Computed values

Crystal, Space group, System, Functional, Remark, Result
α-Al2O3, R-3c, "Ga on Al's site next to a vacancy of O, net spin 1 μB at charge +1 and 0 μB at charge 0", r2SCAN, one charge is never the lowest (negative U); such energies were too low in their lab check, "photon energy of vertical emission on electron capture at charge +1, if radiative 2.93 eV; vertical photoionization energy for electron emission from charge state 0 6.42 eV; vertical transition energy for radiative hole capture, initial charge state 0 0.73 eV; vertical optical ionization energy, hole to the valence band, initial charge state +1 4.22 eV"
monoclinic HfO2, P21/c, "Ta on Hf's site next to interstitial H, net spin 0 μB at charge +2 and 1 μB at charge +1, in a metastable form at charge +1", HISS, one charge is never the lowest (negative U); the pair isn't bound at some charges; such values missed their lab check, "photon energy of vertical emission on electron capture at charge +2, if radiative 0.75 eV; vertical photoionization energy for electron emission from charge state +1 2.68 eV"
beta-Ga2O3, C2/m, "N on O's site next to a vacancy of Ga, on the Ga site with 4 O neighbours at a mean 1.84 Å and the O site with 3 Ga neighbours at a mean 1.91 Å, net spin 1 μB at charge +3 and 0 μB at charge +2, in a metastable form at charge +2", DD-r2SCAN, one charge is never the lowest (negative U); the same atoms are lower as another defect; it has rearranged away from the named sites; such values missed their lab check, "photon energy of vertical emission on electron capture at charge +3, if radiative 0.81 eV; vertical photoionization energy for electron emission from charge state +2 4.94 eV"
4H-silicon carbide, -, "phosphorus substitutional on carbon next to interstitial carbon, at the h site of C, total magnetic moment 0 μ_B for q = +3 and 1 μ_B for q = +2, metastable configuration for q = +2", HISS, it has rearranged away from the named sites; the pair isn't bound at some charges; such values missed their lab check, "photon energy of vertical emission on electron capture at charge +3, if radiative 0.96 eV; vertical photoionization energy for electron emission from charge state +2 2.54 eV; vertical transition energy for radiative hole capture, initial charge state +2 1.14 eV; vertical optical ionization energy, hole to the valence band, initial charge state +3 2.72 eV"
monoclinic zirconia, -, "vanadium substitutional on zirconium, overall spin moment 1 μB when the defect charge is 0, 2 μB when it is -1", HISS, the host also self-traps holes; such values missed their lab check, "vertical transition energy for radiative hole capture, initial charge state -1 1.40 eV; vertical optical ionization energy, hole to the valence band, initial charge state 0 4.23 eV"